PZT 50/50 (R3m), F_O, on the 9b site with 1 Ti + 1 Zr neighbours at a mean 2.05 Å / r2SCAN / distance from the F atom to its nearest neighbour, Ti (charge +1): 2.12 Å / displacement of the F atom from the lattice site (charge +1): 0.08 Å / distance from the F atom to its nearest neighbour, Ti (charge 0): 2.08 Å / displacement of the F atom from the lattice site (charge 0): 0.11 Å
tetragonal BaTiO3 (P4mm), interstitial F / DD-RSH-CAM (remark: the perfect host is probably unstable at 0 K; the guest may have taken a host atom's site) / distance from the F atom to its nearest neighbour, Ti (charge +2): 2.10 Å
anatase (titanium dioxide), F_O / DD-RSH-CAM / distance from the F atom to its nearest neighbour, Ti (charge +1): 2.07 Å / displacement of the F atom from the lattice site (charge +1): 0.10 Å